DFT results

Compound & Space group & System & Method & Remark & Result \\
\hline
3C-SiC & - & Cu replacing C (CuC), 1×10²⁰ cm⁻³ defects in the +3 charge state, Cu displaced on relaxation into an interstitial–vacancy-like pair, without phonon–carrier scattering & PBEsol (partly with r2SCAN force constants) + T-matrix and Boltzmann transport & the same calculation in r2SCAN missed its lab check on dopants that give free carriers; the defect's scattering is probably a little low; from a small supercell, whose images affect the defect strongly & avg. phonon-defect scattering rate (ΔIFC only, f = 2 THz) 0.56 ns⁻¹; avg. phonon-defect scattering rate (ΔIFC only, f = 3 THz) 4.1 ns⁻¹; avg. phonon-defect scattering rate (ΔIFC only, f = 4 THz) 27 ns⁻¹; avg. phonon-defect scattering rate (ΔIFC only, f = 6 THz) 230 ns⁻¹; avg. phonon-defect scattering rate (ΔIFC only, f = 8 THz) 150 ns⁻¹; avg. phonon-defect scattering rate (ΔIFC only, f = 12 THz) 130 ns⁻¹ \\
silicon (100)-(2×1) surface with one NH$_2$ group and one hydrogen atom per dimer and the groups lined up on one side of the row & - & band of the scissor of NH2 bonded to Si (2 modes per cell) at the reacting site after the step N-H* + SiMe3(NMe2) → N-SiMe3* + HNMe2, lateral cell size 1.2 nm² & PBEsol & the product may have lower forms & intensity-weighted centroid of the harmonic frequencies 1501 cm⁻¹ \\
Zr segregant at the Ti-terminated Cu(111)/TiN(111) coincidence interface & - & interfacial solute density of one atom per 0.66 nm², 4:3 surface cells in coincidence at 30°, TiN side strained by -2.4% and -2.4% & RPBE & the same calculation in r2SCAN missed its lab check; an idealized interface, with no sites tried inside the TiN; the conductor would break within itself first & Δ(2γ_int) per solute atom in the Rice-Wang model, solute on the Cu fracture surface (negative = embrittling) 0.22 eV \\
gas-phase reaction GeH2(OMe2) → GeH2 + Me2O & - & - & a collision-limit estimate on ωB97M(2)//PBE0-D3(BJ) & not checked against measurements & log10 of an upper bound on the high-pressure rate constant in s⁻¹ at 200 °C 8.9; log10 of an upper bound on the high-pressure rate constant in s⁻¹ at 300 °C 10.3; log10 of an upper bound on the high-pressure rate constant in s⁻¹ at 400 °C 11.2 \\
*CH$_3$C(CH$_2$)CH$_3$ → *CH$_3$C(CH$_2$)CH$_2$ + *H over Mo(321) & - & - & rev-vdW-DF2 & this method missed its lab check & forward activation barrier from the adsorbed reactant 0.26 eV; transition-state energy referenced to the vapor-phase reactant -1.42 eV \\
a free-standing (111) film of 3 cation layers cut from polar orthorhombic (Pca21) Hf0.5Zr0.5O2 & - & polar axis c, Hf and Zr in alternate planes, with 1 × (F⁻ added on the positive face and O replaced by F on the negative face) per 45 Å² cell & r2SCAN+rVV10 & not checked against measurements & eff. coordination no., cation layer 1 from the positive-polarization side 5.8; eff. coordination no., cation layer 2 from the positive-polarization side 6.7; eff. coordination no., cation layer 3 from the positive-polarization side 5.9 \\
gaseous Co(C14H24N2)(C5H5) (C14H24N2 has SMILES C(C=NC1CCCCC1)=NC1CCCCC1) & - & from the crystal with space group P-1, 2 formula units per primitive cell & r2SCAN on an unrelaxed geometry taken from a crystal & - & energy of the S = 1 state relative to the S = 0 state 85 kJ/mol; energy of the S = 2 state relative to the S = 0 state 182 kJ/mol \\
fluorite-type PtAl$_2$ & Fm$\bar{3}$m, #225 & - & RPBE//rev-vdW-DF2 & - & harmonic formation enthalpy at 298 K -0.878 eV per atom \\
one W atom on suspended single-layer 1H-MoS$_2$ containing one Mo vacancy & - & relaxed adsorbed position, 80 atoms per periodic cell of the sheet & HSE06+rVV10 on r2SCAN+rVV10 geometries & - & highest occupied eigenvalue aligned to the electrostatic vacuum potential on the atom's side -6.44 eV; lowest unoccupied eigenvalue aligned to the electrostatic vacuum potential on the atom's side -4.27 eV \\
free-standing ($\bar{1}$11) slab of monoclinic (P21/c) ZrO$_2$ with 5 cation layers & - & surface loading of 1 HF for every 44 Å² of each face & r2SCAN+rVV10 & not checked against measurements & mean surface M–(μ_2-OH) distance 2.19 Å; average Bader charge on surface OH groups coordinated to 2 metal atoms -0.69 e \\
oxygen occupying an interior nitrogen site in suspended monolayer WSi$_2$N$_4$ & - & - & HSE06 & - & thermodynamically stable charge state with the Fermi level at mid-gap 1 e; largest stable q (signed) 1 e; minimum stable charge state -1 e \\
the reaction SiH2Cl* → SiHCl* + H* on Si-terminated ZrSi2(021) (axes c < a < b) & - & - & harmonic transition-state theory on RPBE//rev-vdW-DF2 & - & log10 k$_{fwd}$ (s⁻¹) at 200 °C 6.7; log10 k$_{fwd}$ (s⁻¹) at 300 °C 7.8; log10 k$_{fwd}$ (s⁻¹) at 400 °C 8.5; log10 k$_b$ (s⁻¹ per site, unit coverages) at 300 °C 4.7 \\
barium-doped Hf$_{0.5}$Zr$_{0.5}$O$_2$, antipolar orthorhombic phase (Pbca), 9.38% of cation sites doped, 4.69% of oxygen sites vacant as compensation & - & 0 GPa, Zr$_{15}$Hf$_{14}$Ba$_3$O$_{61}$ quasirandom supercell, single configuration & r2SCAN+rVV10 & - & effective coordination number of O 3.1; mean bond length around O 2.134 Å \\
gas-phase reaction Ga(triaz) → Ga + triaz & - & triaz: 1,3-diisopropyltriazenido & ωB97M(2)//PBE0-D3(BJ) & not checked against measurements & bond dissociation enthalpy, ΔH_298 341.0 kJ mol⁻¹ \\
the aqueous cleavage of the Si-N bond of Si(NHSiH3)2(OH)-NHSiH3 (a cluster model of silicon nitride) by F⁻ with NH4⁺ & - & 3 further explicit waters, etchant at 1 mol/L, its parts already together, associative path & r2SCAN-D4/SMD//B3LYP-D4 & this method missed its lab check; a lower path may exist; ωB97M-V's Si-N barriers are far below those from measured etch rates & free energy of activation ΔG$_{act}$ (25 °C, max. rise from reactants or any prior minimum) 77.3 kJ mol⁻¹; decadic logarithm of the Eyring–Polanyi rate per bond in s⁻¹ at 25 °C with the pre-formed etchant complex at 1 mol dm⁻³ -0.7 \\
amorphous Al$_2$O$_3$ bearing 7.2 OH groups per square nanometer & - & C atom (bonded to 3 H and Si; one of 3 alike) of intact adsorbed SiMe3(OH), 0.90 nm⁻² coverage & HSE06 ΔSCF on r2SCAN+rVV10 geometries & not checked against measurements; one small patch, and a learned potential made the glass; the surface is metastable, as it has a lower form & core-level C 1s binding-energy shift (relative to C bonded to 3 H and Si in gaseous SiMe3(OH)) 0.25 eV \\
bare Cu(111) & - & reaction BuNH2 → C4H10N* + H* (by C-H scission; BuNH2 = butylamine), 0.88 nm² cell, gas at 10 Pa & transition-state theory on rev-vdW-DF2//r2SCAN+rVV10 & this method missed its lab check on sticking probabilities; assumes that the H is carried off; the product is barely a minimum & log10 of the site-normalised net rate (s⁻¹) at 150 °C, parallel reactions not considered -1.5; log10 of the site-normalised net rate (s⁻¹) at 250 °C, parallel reactions not considered -1.2; log10 of the site-normalised net rate (s⁻¹) at 350 °C, parallel reactions not considered -0.9; log10 of the site-normalised net rate (s⁻¹) at 450 °C, parallel reactions not considered -0.7 \\
adsorbed CH$_3$CH$_2$CH$_2$CH$_2$ on Al-terminated θ-CuAl$_2$(001) & - & - & RPBE//rev-vdW-DF2 & the same calculation in rev-vdW-DF2 missed its lab check & reaction energy of formation from gaseous CH$_4$ and gaseous H$_2$ 3.04 eV \\
InGaZnO$_4$ in the amorphous phase & - & Ga atom (bonded to 4 O; 3.75 Å from the defect) at interstitial H (charge -1; as H on metal; nearest metals Zn at 1.6 Å, Ga at 1.9 Å, Zn at 2.7 Å, Zn at 3.0 Å and Zn at 3.6 Å) & LAK on r2SCAN geometries & such values missed their lab check; a learned potential made the glass; usually not the lowest form at this charge; the sign means little, as η is near 1 & ⁷¹Ga C_Q -17.2 MHz \\
a shorted capacitor of wurtzite AlN (0001) between Al-ended NiAl(001) electrodes & - & 8 cation planes thick, CsCl-type NiAl strained to fit the film, abrupt single-domain model & PBEsol with a finer k-mesh on r2SCAN+rVV10 geometries & the same calculation in r2SCAN+rVV10 missed its lab check; the electrode is strained by up to 6.0%; includes any change in the interface's bonding & ΔΦ$_B$ for electrons (P away from electrode − P toward electrode) -0.85 eV \\
single Mo adatom on W(110) with 0.25 ML Ti substituted into the top layer & - & - & transition-state theory on RPBE with r2SCAN+rVV10's prefactor & not checked against measurements; the added element's arrangement is assumed & k$_{hop}$ per path along the easiest direction (T = 25 °C) 4.1e-11 s⁻¹; k$_{hop}$ per path along the easiest direction (T = 100 °C) 1.6e-06 s⁻¹; k$_{hop}$ per path along the easiest direction (T = 250 °C) 0.29 s⁻¹; k$_{hop}$ per path along the easiest direction (T = 400 °C) 230 s⁻¹ \\
6.25 cat.% Gd + 3.12 cat.% Si co-doped tetragonal ZrO$_2$ (P42/nmc) with compensating O vacancies on 1.56% of O sites & - & 0 GPa, Zr$_{29}$Gd$_2$SiO$_{63}$ quasirandom supercell, single configuration & r²SCAN & not checked against measurements & orientationally averaged ε$_∞$ 4.96 \\
the reaction Al(CH3CH(CH2)CH3)Br* → AlBr* + CH3CH(CH2)CH3* on Al/Sc-terminated Al3Sc(111) & - & - & rev-vdW-DF2 & - & transition-state Al–C bond length for the bond being broken 2.66 Å; abs(ν$_{imag}$) at the TS, rigid slab 80 cm⁻¹; net charge on the adsorbate at the saddle point (Bader partitioning) -1.03 e; ΔZPE‡ (forward) -0.04 eV \\
gaseous WSF & - & name: fluorosulfidotungsten & binary-encounter-Bethe (BEB) theory on Hartree-Fock orbitals with an ωB97M-V threshold & not checked against measurements; Hartree-Fock's electronic state may differ from DFT's & k$_{ion}$ (Maxwellian electrons, k$_{BT}$ = 2 eV) 3.1e-16 m³/s; k$_{ion}$ (Maxwellian electrons, k$_{BT}$ = 3 eV) 2.4e-15 m³/s; k$_{ion}$ (Maxwellian electrons, k$_{BT}$ = 5 eV) 1.5e-14 m³/s; k$_{ion}$ (Maxwellian electrons, k$_{BT}$ = 10 eV) 7e-14 m³/s \\